First-principles data

Q: What does r²SCAN+rVV10 give for a neutral C atom on Si's site in clean Si(001)-2×1, strained by +1.5% in its plane (simulation cell of area 2.44 nm²)?
A: The Hirshfeld charge of the C atom (in the top atomic layer) is -0.31 e, the Hirshfeld charge of the C atom (in the second atomic layer) is -0.27 e, the Hirshfeld charge of the C atom (in the third atomic layer (between the dimer rows)) is -0.25 e, the Hirshfeld charge of the C atom (in the third atomic layer (under a dimer row)) is -0.27 e, the Hirshfeld charge of the C atom (in the fourth atomic layer (between the dimer rows)) is -0.25 e and the Hirshfeld charge of the C atom (in the fourth atomic layer (under a dimer row)) is -0.27 e.